MgZn3STe2Se [Pmm2] by r2SCAN meta-GGA → hole eff. mass (directional harmonic avg.) 0.346 m₀, highest phonon frequency at q = 0 for the cell used in the calculation 294.5 cm⁻¹, excess enthalpy over a mechanical mixture of Pmm2 MgZn₃SSe₃ and Pmm2 MgZn₃STe₃ 6.895 meV atom⁻¹
V₂SiO₅ [I4₁/amd, no. 141] by DFT (PBEsol) → volume 11.0 Å³/atom